crystal	method	remark	result
Ni-for-Se substitution in a freestanding monolayer of InSe	HSE	the same atoms are lower as another defect; a hybrid suits the metal reservoir poorly; a lower bound, as the guest's own compounds aren't counted; not checked against measurements	E^f(q = 0) at the In-rich limit, Ni chemical potential set by bulk fcc Ni 2.19 eV; E^f(q = 0) at the Se-rich limit, Ni chemical potential set by bulk fcc Ni 3.48 eV
O_Se in free-standing puckered monolayer GeSe	r2SCAN+rVV10	a lower bound, as the guest's own compounds aren't counted; not checked against measurements	E_form of the neutral defect, Ge-rich, O reference: O2 gas -1.66 eV; E_form of the neutral defect, Se-rich, O reference: O2 gas -1.49 eV
phosphorus atom replacing sulfur in a free-standing 2H-MoS2 monolayer	HSE	not checked against measurements	formation energy when neutral (from black P and α-S) 2.08 eV
adatom of H on the S face on free-standing monolayer WSSe (Janus 2H)	rev-vdW-DF2	the same atoms are lower as another defect; not checked against measurements	formation energy for charge state q = 0, with H2 gas as the source 1.83 eV
Br on S's site in free-standing monolayer 2H-WS2	rev-vdW-DF2	a lower bound, as the guest's own compounds aren't counted; not checked against measurements	neutral-state formation energy at W-rich chemical potentials, with solid bromine as the Br source 1.01 eV; neutral-state formation energy at S-rich chemical potentials, with solid bromine as the Br source 2.25 eV
cadmium atom replacing tungsten in a free-standing 2H-WSe2 monolayer	rev-vdW-DF2	a lower bound, as the guest's own compounds aren't counted; not checked against measurements	zero-charge defect formation energy, tungsten-rich growth conditions, bulk hcp Cd as reference phase 4.56 eV; zero-charge defect formation energy, selenium-rich growth conditions, bulk hcp Cd as reference phase 3.08 eV
Fe on Se's site in free-standing monolayer 2H-MoSe2	rev-vdW-DF2	not checked against measurements	formation energy when neutral (from bcc Fe and solid Se) 3.92 eV
arsenic-doped phosphorene, arsenic on the phosphorus site, free-standing monolayer	rev-vdW-DF2	not checked against measurements	formation energy when neutral (from solid As and black P) 0.14 eV; formation energy when neutral (with P from the monolayer itself and the rest from the elements) 0.25 eV
S site substituted by OH in free-standing 2D 1T-HfS2	rev-vdW-DF2	depends on the cell's size; not checked against measurements	formation energy when neutral (from O2 gas, H2 gas and α-S) -1.79 eV
substitutional Ti on the B site (Ti_B) in freestanding monolayer h-BN	rev-vdW-DF2	depends on the cell's size; not checked against measurements	formation energy when neutral (from hcp Ti and α-B) 3.58 eV
adsorbed F atom on suspended monolayer GeS with the puckered, black-phosphorus-like structure	HSE	not checked against measurements	formation energy for charge state q = 0, with F2 gas as the source -2.16 eV
free-standing 2H-MoTe2 monolayer containing Re_Mo beside V_Te	rev-vdW-DF2	a lower bound, as the guest's own compounds aren't counted; not checked against measurements	zero-charge defect formation energy, molybdenum-rich growth conditions, bulk hcp Re as reference phase 3.22 eV; zero-charge defect formation energy, tellurium-rich growth conditions, bulk hcp Re as reference phase 2.95 eV
free-standing ML β-ZrNCl containing one O_N point defect	r2SCAN+rVV10	depends on the cell's size; not checked against measurements	formation energy when neutral (from O2 gas and N2 gas) -2.36 eV
Mo_S in free-standing monolayer Janus 2H-MoSSe	r2SCAN+rVV10	not checked against measurements	neutral formation energy E_form (μ_Mo from bcc Mo, μ_S from α-S) 5.44 eV
P on S's site in free-standing monolayer PdS2 (pentagonal)	r2SCAN+rVV10	not checked against measurements	formation energy when neutral (from black P and α-S) 0.55 eV
adsorbed H atom on suspended single-layer penta-PdSe2	rev-vdW-DF2	not checked against measurements	formation energy for charge state q = 0, with H2 gas as the source 1.00 eV
Ni_Pt in free-standing monolayer 1T-PtS2	r2SCAN+rVV10	a lower bound, as the guest's own compounds aren't counted; not checked against measurements	E^f(q = 0) at the Pt-rich limit, Ni chemical potential set by bulk fcc Ni 0.47 eV; E^f(q = 0) at the S-rich limit, Ni chemical potential set by bulk fcc Ni -0.64 eV
adsorbed Se atom on suspended monolayer SnSe with the puckered, black-phosphorus-like structure	r2SCAN+rVV10	not checked against measurements	ΔEf (q = 0, solid Se reference) 0.39 eV; E_f (q = 0, Sn-rich) 1.04 eV; E_f (q = 0, Se-rich) 0.39 eV
Au adatom on freestanding monolayer buckled arsenene	rev-vdW-DF2	not checked against measurements	defect formation energy in the neutral charge state, with the Au chemical potential set by fcc Au 1.72 eV
O_Se in free-standing monolayer 1T-PtSe2	r2SCAN+rVV10	not checked against measurements	E_form (neutral, O2(g) and Se(s) reservoirs) 0.34 eV
C on S's site in free-standing monolayer 1T-SnS2	HSE	a lower bound, as the guest's own compounds aren't counted; not checked against measurements	formation energy of the neutral defect under Sn-rich conditions, with C from graphite 4.32 eV; formation energy of the neutral defect under S-rich conditions, with C from graphite 5.00 eV
Se site substituted by OH in free-standing 2D 1T-ZrSe2	rev-vdW-DF2	depends on the cell's size; a lower bound, as the guest's own compounds aren't counted; not checked against measurements	ΔHf of the neutral defect, Zr-rich, O referenced to O2 gas and H to H2 gas -4.24 eV; ΔHf of the neutral defect, Se-rich, O referenced to O2 gas and H to H2 gas -2.30 eV
Ga adsorbed on free-standing single-layer GaS	rev-vdW-DF2	not checked against measurements	ΔEf (q = 0, solid Ga reference) 1.69 eV; E_f (q = 0, Ga-rich) 1.69 eV; E_f (q = 0, S-rich) 2.97 eV
vacancy of Te beside a vacancy of Te across the layer in free-standing monolayer 2H-WTe2	rev-vdW-DF2	not checked against measurements	ΔEf (q = 0, solid Te reference) 3.60 eV
gallium vacancy in free-standing single-layer GaSe	HSE	not checked against measurements	ΔEf (q = 0, solid Ga reference) 3.14 eV; E_f (q = 0, Ga-rich) 3.14 eV; E_f (q = 0, Se-rich) 1.73 eV